DFT results

We ran DFT (r2SCAN) on Cu at the Ir Σ11 (113) symmetric tilt GB with [1-10] tilt axis (fcc) (solute on the roomiest Ir site, 0.86 nm² of boundary per solute atom) (remark: this method missed its lab check) and found that its segregation energy from a substitutional site in bulk Ir (negative if bound) is -0.13 eV.